Relaxed structures from a DFT study of Ge on Al's site at the threading edge (a-type) dislocation in AlN (P63mc)

They can include metastable forms and reference structures, such as a clean host or a free molecule. Learned potentials proposed many of the starting structures, and made any amorphous part.

The defect in the dipole's cell (Al339GeN340, charge +1), relaxed in r2SCAN:
680
Lattice="26.4386 0 -0.0002 1.6211 26.9622 -0.0001 0 0 9.9566" pbc="T T T"
Al 25.092 16.368 0.002
Al 20.954 19.083 0.005
Al 26.308 19.306 0.012
Al 2.842 19.508 0.001
Ge 20.329 21.882 0.002
Al 24.106 21.923 0.045
Al 27.346 22.07 -0.001
Al 23.546 18.838 0.088
N 8.984 9.061 1.818
N 22.202 16.227 1.847
N 18.911 0.206 1.896
N 22.179 0.171 1.896
N 25.473 0.257 1.899
N 2.361 0.418 1.897
N 15.61 0.355 1.894
N 12.288 0.549 1.896
N 5.689 0.587 1.898
N 8.989 0.653 1.898
N 20.564 2.831 1.892
N 23.801 2.84 1.893
N 0.634 2.935 1.895
N 17.318 2.907 1.893
N 3.951 3.099 1.897
N 14.026 3.068 1.895
N 7.316 3.301 1.899
N 10.672 3.286 1.898
N 19.004 5.524 1.889
N 22.185 5.486 1.889
N 25.376 5.527 1.891
N 2.163 5.649 1.896
N 15.799 5.64 1.894
N 12.522 5.85 1.901
N 5.459 5.864 1.904
N 8.986 6.245 1.929
N 20.659 8.192 1.881
N 23.724 8.188 1.882
N 17.615 8.29 1.88
N 26.778 8.282 1.883
N 3.337 8.469 1.879
N 14.628 8.471 1.877
N 11.756 8.745 1.853
N 6.209 8.756 1.854
N 22.194 10.885 1.875
N 25.179 10.944 1.877
N 19.213 10.96 1.874
N 1.685 11.131 1.879
N 16.276 11.15 1.875
N 4.589 11.38 1.871
N 13.373 11.383 1.868
N 7.486 11.625 1.855
N 10.481 11.624 1.854
N 20.723 13.614 1.866
N 23.672 13.596 1.87
N 17.816 13.83 1.873
N 26.586 13.793 1.88
N 3.055 14.035 1.878
N 14.904 14.052 1.872
N 5.985 14.244 1.871
N 11.977 14.249 1.867
N 8.982 14.316 1.866
N 25.064 16.436 1.881
N 19.347 16.494 1.869
N 1.517 16.695 1.885
N 16.441 16.728 1.873
N 4.464 16.888 1.88
N 13.494 16.902 1.873
N 7.468 16.989 1.876
N 10.493 16.993 1.873
N 23.516 19.076 1.888
N 20.947 19.157 1.878
N 26.314 19.337 1.891
N 18.079 19.387 1.865
N 2.845 19.519 1.888
N 15.102 19.548 1.876
N 5.894 19.634 1.884
N 12.057 19.649 1.879
N 8.977 19.679 1.881
N 23.944 21.812 1.908
N 20.286 21.902 1.871
N 27.325 22.041 1.905
N 16.996 22.105 1.891
N 4.154 22.208 1.896
N 7.372 22.306 1.891
N 10.568 22.323 1.888
N 13.766 22.254 1.888
N 22.154 24.458 1.899
N 25.487 24.53 1.906
N 18.817 24.611 1.895
N 2.394 24.713 1.9
N 15.498 24.803 1.893
N 5.701 24.873 1.896
N 12.223 24.935 1.893
N 8.97 24.959 1.894
Al 22.31 20.595 2.403
Al 18.927 2.021 2.471
Al 22.183 1.985 2.473
Al 25.455 2.062 2.475
Al 2.324 2.215 2.475
Al 15.642 2.163 2.471
Al 5.662 2.393 2.474
Al 12.316 2.36 2.472
Al 8.991 2.471 2.473
Al 20.585 4.633 2.474
Al 23.788 4.64 2.475
Al 0.575 4.731 2.477
Al 17.376 4.709 2.474
Al 3.85 4.889 2.479
Al 14.122 4.866 2.475
Al 7.215 5.096 2.496
Al 10.776 5.081 2.497
Al 19.104 7.321 2.477
Al 22.19 7.282 2.478
Al 25.282 7.323 2.479
Al 1.91 7.441 2.482
Al 16.05 7.436 2.478
Al 4.906 7.63 2.483
Al 13.063 7.621 2.48
Al 7.725 7.937 2.49
Al 10.236 7.926 2.487
Al 20.682 9.98 2.477
Al 23.704 9.976 2.479
Al 17.687 10.085 2.476
Al 26.708 10.074 2.48
Al 3.222 10.266 2.478
Al 14.743 10.272 2.474
Al 6.12 10.53 2.472
Al 11.845 10.524 2.47
Al 8.983 10.761 2.469
Al 19.212 12.741 2.475
Al 22.192 12.657 2.478
Al 25.18 12.721 2.482
Al 1.675 12.924 2.48
Al 16.29 12.948 2.472
Al 4.585 13.166 2.476
Al 13.38 13.172 2.471
Al 7.501 13.375 2.475
Al 10.464 13.375 2.473
Al 23.682 15.348 2.486
Al 20.706 15.371 2.476
Al 17.82 15.622 2.471
Al 26.59 15.575 2.487
Al 3.052 15.826 2.481
Al 14.911 15.845 2.472
Al 5.993 16.017 2.478
Al 11.969 16.023 2.473
Al 8.982 16.085 2.475
Al 22.188 17.937 2.482
Al 25.003 18.201 2.512
Al 19.435 18.285 2.462
Al 1.427 18.485 2.488
Al 16.534 18.519 2.47
Al 4.406 18.671 2.48
Al 13.548 18.687 2.472
Al 7.448 18.769 2.476
Al 10.508 18.773 2.473
Al 18.555 21.128 2.452
Al 25.761 21.064 2.482
Al 2.587 21.289 2.477
Al 15.323 21.324 2.465
Al 5.794 21.415 2.474
Al 12.143 21.433 2.469
Al 8.974 21.463 2.472
Al 23.838 23.633 2.478
Al 20.448 23.696 2.457
Al 27.214 23.83 2.479
Al 17.102 23.898 2.467
Al 4.088 23.995 2.476
Al 13.825 24.046 2.469
Al 7.354 24.096 2.473
Al 10.588 24.114 2.471
Al 22.161 26.295 2.469
Al 25.464 26.348 2.475
Al 18.851 26.422 2.469
Al 2.355 26.509 2.476
Al 15.53 26.608 2.469
Al 5.679 26.67 2.474
Al 12.238 26.739 2.47
Al 8.97 26.761 2.472
N 7.695 7.843 4.341
N 10.268 7.835 4.34
N 8.983 10.73 4.327
N 10.456 13.356 4.35
N 22.205 17.895 4.331
N 19.422 18.239 4.34
N 18.927 2.034 4.382
N 22.183 2 4.383
N 25.455 2.083 4.384
N 2.324 2.242 4.385
N 15.642 2.18 4.383
N 5.666 2.42 4.389
N 12.313 2.383 4.388
N 8.991 2.493 4.389
N 20.587 4.642 4.378
N 0.571 4.747 4.38
N 17.381 4.719 4.379
N 23.787 4.652 4.378
N 3.844 4.91 4.385
N 14.128 4.881 4.383
N 7.228 5.127 4.392
N 10.76 5.112 4.39
N 19.109 7.318 4.369
N 22.19 7.282 4.37
N 25.277 7.322 4.371
N 1.895 7.433 4.369
N 16.066 7.425 4.367
N 4.873 7.605 4.362
N 13.095 7.594 4.36
N 20.68 9.972 4.365
N 23.705 9.969 4.367
N 17.682 10.069 4.364
N 26.713 10.062 4.367
N 3.226 10.247 4.366
N 14.739 10.25 4.363
N 6.124 10.502 4.353
N 11.841 10.495 4.352
N 22.192 12.646 4.362
N 19.2 12.723 4.36
N 25.191 12.707 4.365
N 1.687 12.907 4.368
N 16.276 12.926 4.362
N 4.596 13.147 4.363
N 13.367 13.151 4.359
N 7.508 13.356 4.351
N 20.697 15.348 4.352
N 23.69 15.328 4.359
N 17.807 15.597 4.359
N 26.593 15.562 4.371
N 3.057 15.811 4.371
N 14.903 15.827 4.363
N 5.998 16.005 4.364
N 11.962 16.01 4.36
N 8.981 16.076 4.36
N 24.976 18.185 4.378
N 1.404 18.475 4.38
N 16.543 18.507 4.364
N 4.395 18.667 4.376
N 13.553 18.681 4.367
N 7.445 18.768 4.371
N 10.509 18.772 4.368
N 22.228 20.708 4.412
N 18.611 21.133 4.382
N 25.708 21.081 4.415
N 2.562 21.301 4.395
N 15.348 21.332 4.381
N 5.785 21.427 4.384
N 12.152 21.442 4.378
N 8.974 21.474 4.378
N 23.835 23.647 4.396
N 20.465 23.688 4.374
N 17.113 23.912 4.382
N 27.205 23.852 4.393
N 4.084 24.018 4.388
N 7.353 24.116 4.384
N 10.59 24.131 4.381
N 13.83 24.063 4.381
N 22.16 26.305 4.387
N 18.854 26.432 4.385
N 25.463 26.367 4.389
N 2.354 26.536 4.388
N 15.531 26.629 4.384
N 5.68 26.697 4.387
N 8.972 26.783 4.385
N 12.238 26.76 4.384
Al 10.669 3.314 4.95
Al 5.445 5.873 4.938
Al 12.533 5.858 4.936
Al 8.98 6.303 4.859
Al 8.984 9.001 4.939
Al 18.908 0.236 4.959
Al 22.183 0.203 4.962
Al 25.481 0.291 4.963
Al 15.603 0.384 4.959
Al 2.367 0.452 4.963
Al 5.692 0.614 4.96
Al 12.282 0.575 4.958
Al 8.987 0.675 4.958
Al 17.316 2.931 4.958
Al 20.564 2.853 4.96
Al 23.805 2.865 4.961
Al 0.637 2.964 4.96
Al 3.952 3.128 4.958
Al 14.023 3.094 4.956
Al 7.316 3.328 4.951
Al 19.008 5.535 4.958
Al 22.186 5.498 4.96
Al 25.373 5.541 4.959
Al 2.154 5.662 4.955
Al 15.808 5.65 4.953
Al 20.659 8.189 4.963
Al 23.724 8.186 4.964
Al 17.617 8.281 4.962
Al 26.776 8.276 4.965
Al 3.331 8.454 4.964
Al 14.633 8.454 4.961
Al 6.214 8.72 4.954
Al 11.752 8.709 4.952
Al 19.204 10.943 4.965
Al 22.193 10.871 4.968
Al 25.187 10.929 4.969
Al 1.697 11.112 4.967
Al 16.264 11.127 4.962
Al 4.603 11.355 4.963
Al 13.36 11.357 4.959
Al 7.498 11.595 4.959
Al 10.469 11.593 4.957
Al 20.712 13.588 4.968
Al 23.678 13.572 4.974
Al 17.797 13.801 4.962
Al 26.601 13.77 4.971
Al 3.073 14.011 4.968
Al 14.887 14.026 4.961
Al 6 14.222 4.965
Al 11.962 14.226 4.961
Al 8.982 14.299 4.961
Al 22.198 16.192 4.98
Al 25.066 16.403 4.982
Al 19.333 16.451 4.961
Al 1.526 16.672 4.976
Al 16.43 16.701 4.962
Al 4.472 16.871 4.971
Al 13.484 16.884 4.964
Al 7.471 16.978 4.966
Al 10.489 16.981 4.964
Al 20.949 19.039 4.967
Al 23.467 19.009 5.024
Al 26.284 19.314 4.996
Al 18.102 19.35 4.968
Al 2.831 19.508 4.979
Al 15.11 19.535 4.966
Al 5.89 19.631 4.971
Al 12.058 19.645 4.965
Al 8.976 19.678 4.967
Al 20.322 21.908 4.968
Al 23.938 21.853 5.012
Al 17.003 22.12 4.961
Al 27.322 22.066 4.982
Al 4.153 22.226 4.972
Al 7.372 22.32 4.966
Al 10.569 22.334 4.964
Al 13.768 22.266 4.963
Al 22.161 24.493 4.961
Al 18.811 24.631 4.957
Al 25.499 24.566 4.969
Al 2.4 24.745 4.969
Al 15.491 24.828 4.96
Al 5.705 24.899 4.966
Al 8.971 24.979 4.962
Al 12.219 24.956 4.961
N 11.756 8.745 6.832
N 6.209 8.756 6.832
N 8.984 9.061 6.796
N 4.589 11.38 6.849
N 13.373 11.383 6.846
N 7.486 11.625 6.833
N 10.481 11.624 6.832
N 20.722 13.614 6.845
N 23.67 13.599 6.85
N 5.985 14.244 6.849
N 11.977 14.249 6.846
N 8.982 14.316 6.845
N 22.198 16.238 6.838
N 19.338 16.485 6.846
N 20.906 19.128 6.816
N 20.359 21.864 6.845
N 18.912 0.207 6.874
N 22.179 0.174 6.876
N 25.474 0.259 6.876
N 2.361 0.418 6.875
N 15.613 0.35 6.874
N 12.289 0.548 6.874
N 5.689 0.587 6.876
N 8.989 0.652 6.876
N 20.563 2.831 6.87
N 23.801 2.841 6.872
N 0.634 2.936 6.873
N 17.318 2.907 6.871
N 3.951 3.099 6.875
N 14.027 3.067 6.873
N 7.316 3.3 6.877
N 10.672 3.285 6.876
N 19.004 5.524 6.868
N 22.185 5.486 6.867
N 25.376 5.527 6.869
N 2.163 5.649 6.874
N 15.799 5.64 6.872
N 12.522 5.849 6.88
N 5.459 5.864 6.882
N 8.986 6.245 6.907
N 20.659 8.192 6.859
N 23.724 8.188 6.86
N 17.615 8.29 6.858
N 26.778 8.282 6.861
N 3.337 8.469 6.857
N 14.628 8.471 6.855
N 22.194 10.885 6.853
N 25.179 10.945 6.855
N 19.213 10.96 6.852
N 1.685 11.132 6.856
N 16.275 11.149 6.853
N 17.813 13.827 6.851
N 26.585 13.794 6.857
N 3.055 14.036 6.857
N 14.904 14.051 6.851
N 25.061 16.439 6.859
N 1.516 16.697 6.864
N 16.439 16.727 6.852
N 4.464 16.888 6.858
N 13.493 16.903 6.851
N 7.467 16.989 6.854
N 10.492 16.993 6.852
N 23.49 19.12 6.872
N 26.307 19.342 6.873
N 18.074 19.383 6.85
N 2.841 19.518 6.866
N 15.1 19.548 6.854
N 5.893 19.633 6.862
N 12.056 19.649 6.857
N 8.976 19.679 6.859
N 23.921 21.833 6.908
N 27.315 22.041 6.888
N 17.011 22.101 6.866
N 4.152 22.208 6.875
N 7.372 22.306 6.869
N 10.569 22.323 6.867
N 13.77 22.254 6.867
N 22.155 24.465 6.882
N 25.489 24.538 6.885
N 18.83 24.595 6.873
N 2.393 24.713 6.879
N 15.502 24.8 6.871
N 5.7 24.873 6.875
N 12.224 24.935 6.871
N 8.97 24.958 6.872
Al 22.041 20.682 7.35
Al 18.927 2.02 7.449
Al 15.643 2.16 7.449
Al 11.845 10.524 7.448
Al 8.983 10.761 7.447
Al 13.379 13.172 7.449
Al 14.909 15.844 7.449
Al 22.196 17.97 7.44
Al 19.419 18.268 7.445
Al 16.529 18.519 7.447
Al 13.546 18.687 7.45
Al 18.589 21.128 7.393
Al 25.716 21.072 7.427
Al 15.331 21.324 7.439
Al 12.144 21.433 7.447
Al 8.974 21.463 7.45
Al 23.843 23.635 7.441
Al 20.464 23.666 7.404
Al 17.108 23.893 7.439
Al 13.826 24.046 7.446
Al 10.588 24.114 7.449
Al 22.16 26.295 7.444
Al 18.856 26.413 7.442
Al 25.466 26.352 7.448
Al 15.532 26.606 7.446
Al 12.238 26.739 7.448
Al 22.182 1.986 7.45
Al 25.455 2.063 7.452
Al 2.324 2.215 7.453
Al 5.663 2.393 7.452
Al 12.317 2.359 7.45
Al 8.991 2.471 7.451
Al 20.585 4.633 7.452
Al 23.788 4.641 7.453
Al 0.576 4.732 7.455
Al 17.376 4.709 7.452
Al 3.85 4.89 7.457
Al 14.123 4.865 7.454
Al 7.215 5.096 7.474
Al 10.776 5.081 7.475
Al 19.104 7.321 7.456
Al 22.19 7.282 7.456
Al 25.282 7.323 7.457
Al 1.91 7.441 7.46
Al 16.05 7.436 7.457
Al 4.906 7.63 7.461
Al 13.063 7.621 7.458
Al 7.725 7.937 7.468
Al 10.236 7.926 7.465
Al 20.682 9.98 7.456
Al 23.703 9.976 7.457
Al 17.687 10.085 7.455
Al 26.708 10.074 7.458
Al 3.222 10.266 7.456
Al 14.743 10.272 7.452
Al 6.12 10.531 7.45
Al 19.212 12.741 7.453
Al 22.192 12.658 7.456
Al 25.18 12.723 7.459
Al 1.674 12.925 7.457
Al 16.289 12.946 7.451
Al 4.584 13.166 7.454
Al 7.501 13.375 7.453
Al 10.464 13.375 7.452
Al 20.704 15.373 7.453
Al 23.681 15.354 7.461
Al 17.815 15.617 7.45
Al 26.587 15.578 7.459
Al 3.051 15.826 7.459
Al 5.993 16.017 7.456
Al 11.968 16.023 7.452
Al 8.981 16.086 7.453
Al 24.973 18.217 7.454
Al 1.418 18.487 7.464
Al 4.403 18.672 7.457
Al 7.447 18.769 7.453
Al 10.507 18.774 7.451
Al 2.579 21.289 7.45
Al 5.793 21.415 7.452
Al 27.211 23.83 7.451
Al 4.087 23.995 7.453
Al 7.353 24.096 7.451
Al 2.355 26.509 7.452
Al 5.679 26.67 7.451
Al 8.971 26.761 7.45
N 19.109 7.318 9.347
N 22.19 7.283 9.349
N 25.277 7.323 9.349
N 1.895 7.433 9.347
N 16.066 7.425 9.345
N 4.874 7.604 9.34
N 13.096 7.594 9.339
N 7.695 7.843 9.319
N 10.268 7.835 9.319
N 20.68 9.972 9.343
N 23.705 9.969 9.345
N 17.682 10.069 9.342
N 26.713 10.061 9.345
N 3.228 10.245 9.344
N 14.739 10.251 9.341
N 6.125 10.501 9.331
N 11.842 10.495 9.33
N 8.983 10.73 9.305
N 22.192 12.647 9.34
N 19.2 12.724 9.338
N 25.192 12.706 9.343
N 1.692 12.901 9.346
N 16.277 12.927 9.341
N 4.599 13.146 9.341
N 13.367 13.151 9.338
N 7.509 13.356 9.329
N 10.457 13.356 9.328
N 23.693 15.33 9.337
N 20.696 15.352 9.329
N 26.612 15.545 9.346
N 17.809 15.6 9.339
N 3.064 15.809 9.349
N 14.903 15.828 9.341
N 6.001 16.005 9.342
N 11.963 16.01 9.338
N 8.982 16.076 9.338
N 22.204 17.921 9.307
N 25.032 18.144 9.336
N 19.434 18.246 9.33
N 16.544 18.509 9.342
N 13.554 18.681 9.346
N 7.447 18.768 9.349
N 10.51 18.772 9.347
N 18.597 21.153 9.348
N 18.927 2.033 9.361
N 22.181 2 9.361
N 25.456 2.087 9.362
N 2.325 2.243 9.363
N 15.642 2.181 9.361
N 5.666 2.42 9.368
N 12.313 2.383 9.366
N 8.991 2.493 9.367
N 20.587 4.642 9.356
N 0.571 4.748 9.358
N 17.381 4.719 9.357
N 23.787 4.653 9.357
N 3.844 4.91 9.363
N 14.128 4.882 9.361
N 7.229 5.127 9.37
N 10.76 5.113 9.368
N 1.421 18.473 9.357
N 4.402 18.666 9.353
N 21.808 20.767 9.35
N 25.726 21.076 9.383
N 2.569 21.299 9.371
N 15.348 21.333 9.357
N 5.788 21.427 9.361
N 12.152 21.442 9.355
N 8.974 21.474 9.356
N 20.454 23.675 9.355
N 23.855 23.663 9.376
N 17.107 23.917 9.359
N 27.209 23.854 9.372
N 4.085 24.019 9.366
N 7.354 24.116 9.362
N 10.59 24.132 9.359
N 13.829 24.064 9.359
N 22.156 26.297 9.366
N 18.856 26.43 9.36
N 25.467 26.378 9.366
N 2.355 26.538 9.366
N 15.53 26.631 9.362
N 5.681 26.697 9.365
N 8.972 26.784 9.364
N 12.238 26.761 9.362
Al 8.98 6.303 9.837
Al 18.907 0.236 9.939
Al 22.184 0.205 9.939
Al 25.485 0.298 9.942
Al 15.601 0.386 9.936
Al 2.368 0.453 9.941
Al 5.693 0.614 9.939
Al 12.281 0.577 9.936
Al 8.987 0.676 9.936
Al 17.317 2.932 9.936
Al 20.563 2.854 9.938
Al 23.804 2.866 9.939
Al 0.638 2.965 9.939
Al 3.953 3.128 9.936
Al 14.023 3.095 9.933
Al 7.316 3.328 9.93
Al 10.669 3.315 9.928
Al 19.007 5.535 9.937
Al 22.186 5.498 9.938
Al 25.373 5.541 9.938
Al 2.154 5.662 9.934
Al 15.808 5.65 9.931
Al 5.445 5.873 9.916
Al 12.533 5.858 9.914
Al 20.659 8.189 9.941
Al 23.724 8.186 9.943
Al 17.617 8.282 9.94
Al 26.777 8.275 9.943
Al 3.332 8.453 9.942
Al 14.633 8.454 9.939
Al 6.214 8.719 9.932
Al 11.752 8.709 9.93
Al 8.984 9.001 9.917
Al 19.205 10.944 9.943
Al 22.193 10.872 9.946
Al 25.187 10.928 9.947
Al 1.699 11.108 9.945
Al 16.264 11.128 9.94
Al 4.603 11.354 9.941
Al 13.36 11.357 9.938
Al 7.498 11.595 9.937
Al 10.469 11.593 9.936
Al 20.712 13.59 9.946
Al 17.798 13.802 9.941
Al 26.608 13.759 9.95
Al 3.075 14.01 9.945
Al 14.887 14.026 9.939
Al 6.001 14.222 9.943
Al 11.963 14.226 9.94
Al 8.983 14.299 9.939
Al 22.195 16.194 9.945
Al 19.334 16.457 9.942
Al 16.43 16.7 9.941
Al 4.477 16.871 9.949
Al 13.484 16.884 9.942
Al 7.472 16.978 9.945
Al 10.489 16.981 9.942
Al 18.101 19.343 9.946
Al 15.11 19.536 9.945
Al 5.894 19.631 9.949
Al 12.059 19.645 9.944
Al 8.978 19.679 9.945
Al 16.984 22.133 9.946
Al 4.158 22.227 9.949
Al 7.374 22.32 9.944
Al 10.569 22.335 9.942
Al 13.766 22.267 9.94
Al 22.18 24.495 9.948
Al 18.786 24.642 9.945
Al 25.518 24.59 9.949
Al 2.405 24.749 9.947
Al 15.485 24.833 9.939
Al 5.706 24.9 9.944
Al 8.971 24.98 9.941
Al 12.218 24.956 9.939
Al 23.679 13.571 9.951
Al 1.534 16.669 9.953
